Calculated properties

PW91 predicts that the (100) surface of Li4NiPdAs4 in C2/m (12.6 Å film) (remark: doubtful: it includes the strain energy of another functional's geometry) has a surface energy of 0.3 J/m².

PBE gives ZrN(10-10) surface in #194 (5.5 Å film) (remark: doubtful: it includes the strain energy of another functional's geometry) a surface energy of 2.0 J/m².

WC gives the (100) surface of W2MoSi6 in C2/m (3.9 Å film) (remark: doubtful: it includes the strain energy of another functional's geometry) a surface energy of 2.4 J/m².

rigid-ion Morse (force field) gives polar orthorhombic ZrO2(1 0 0) surface (10.5 Å film) a surface energy of 2.4 J/m². Measurements on ZrO2 (monoclinic, P21/c) find a mean surface energy of 3.4 J/m² (surface enthalpy, anhydrous surface, averaged over facets, calorimetry on nanoparticles).

LDA gives HfWO4(0 0 1) surface in #14 (5.1 Å film) a surface energy of 1.2 J/m².

PBEsol predicts that Mn3Si(1 1 0) surface in #225 (7.9 Å film) (remark: doubtful: the run may have ended in a false, metastable or unconverged electronic or spin state) has a surface energy of 3.1 J/m².

r2SCAN predicts that Ta2Si(1 0 0) surface in #140 (9.2 Å film) (remark: doubtful: it includes the strain energy of another functional's geometry) has a surface energy of 3.4 J/m².

PET-OMat-S (machine-learned potential) gives Al3As2Sb(11-20) surface in #156 (8.3 Å film) a surface energy of 0.6 J/m².

PET-MAD-S 1.6 (machine-learned potential) predicts that GaTaO4(1 1 0) surface in #141 (4.5 Å film) has a surface energy of 1.1 J/m².

r2SCAN predicts that D022-TiGa3(1 0 0) surface (7.5 Å film) (remark: doubtful: it includes the strain energy of another functional's geometry) has a surface energy of 1.6 J/m².

r2SCAN predicts that Ni2P(10-10) surface in #189 (20.1 Å film) (remark: doubtful: it includes the strain energy of another functional's geometry) has a surface energy of 1.3 J/m².

r2SCAN gives HfCr2(10-10) surface in #194 (4.3 Å film) a surface energy of 2.8 J/m².